Simulation summary

hydrogenated amorphous silicon carbonitride (SiCN:H) with 39% H (modelled as Si36N22C28H54), reaction Si-H + CH3OH → Si-OCH3 + H2 of one molecule with one Si-H bond, at one 1.49 Å bond picked for a low transition state, with the attacked Si bonded to 1 H, 2 N and 1 C, and the leaving H to 1 Si, at the transition state; r²SCAN+rVV10 (remark: the glass is a bond-switching model; other bonds change too); q_Bader(attacked Si) 2.85 e; AIM charge on the departing hydrogen atom -0.03 e; Bader charge of the molecule-derived O -1.36 e; Bader charge q(H) of the transferred atom 0.01 e